monoclinic Al2CuPt [P2/m, no. 10] was studied in PW91, where its average DOS within approximately ±0.2 eV of the Fermi level equals 0.324 states/eV per atom and its ⟨vF⟩ equals 7.364 10⁵ m/s.

Within GGA-PBE, trigonal CuNiCo [P3m1, no. 156] is found to have an average DOS within approximately ±0.2 eV of the Fermi level of 1.037 states/eV per atom, a ⟨vF⟩ of 3.126 10⁵ m/s, a spin polarisation of the electronic states near the Fermi level of -67.66 % and a maximum atom-resolved spin moment of 1.692 Bohr magnetons.

Within r²SCAN+rVV10, ZrN [P63/mmc] is found to have an average DOS within approximately ±0.2 eV of the Fermi level of 0.318 states/eV per atom.

rhombohedral ordered Ta0.5Nb0.5C [R-3m, no. 166] ((0001) biaxial strain, ε∥ = +3%, ε⊥ = 0) was studied in GGA-PBEsol, where its average DOS within approximately ±0.2 eV of the Fermi level equals 0.370 states/eV per atom and its ⟨vF⟩ equals 6.906 10⁵ m/s.

Within PW91, rhombohedral Pd4Pt [R-3m, no. 166] is found to have an average DOS within approximately ±0.2 eV of the Fermi level of 1.980 states/eV per atom.

ZnSe2 [P-3m1] was studied in DFT-LDA, where its average DOS within approximately ±0.2 eV of the Fermi level equals 0.665 states/eV per atom, its ⟨vF⟩ equals 6.598 10⁵ m/s and its ΔE relative to the pyrite structure equals 182.7 meV per atom.

Within DFT-LDA, hexagonal vanadium diboride ((0001) biaxial strain, ε∥ = -3%, ε⊥ = 0) is found to have an average DOS within approximately ±0.2 eV of the Fermi level of 0.407 states/eV per atom and a ⟨vF⟩ of 4.992 10⁵ m/s.

AlB2-type HfB2 [P6/mmm] was studied in r²SCAN, where its average DOS within approximately ±0.2 eV of the Fermi level equals 0.097 states/eV per atom.

1T-PtSe2 [P-3m1] (-1.2% uniaxial strain along [1-100]) was studied in vdW-DF-cx, where its average DOS within approximately ±0.2 eV of the Fermi level equals 0.248 states/eV per atom.

Within GGA-PBE, MnFe2Pt [Pmm2] (-3% uniaxial strain along [010]) is found to have an average DOS within approximately ±0.2 eV of the Fermi level of 0.887 states/eV per atom, a spin polarisation of the electronic states near the Fermi level of -18.85 %, a maximum atom-resolved spin moment of 3.325 Bohr magnetons, a strain energy Es of 1.867 meV per atom and a uniaxial stress (tension positive) of -1.648 GPa.

ZrWTe8 [P422] (+3.6% biaxial strain in the (001) plane) was studied in GGA-PBEsol (remark: doubtful), where its average DOS within approximately ±0.2 eV of the Fermi level equals 0.354 states/eV per atom.

Within GGA-PBEsol, a two-dimensional crystal of ordered Zr0.5Ti0.5SSe (uniaxial strain εxx = +1%, x ∥ shortest lattice vector) (remark: doubtful) is found to have an average DOS within approximately ±0.2 eV of the Fermi level of 0.117 states/eV per atom.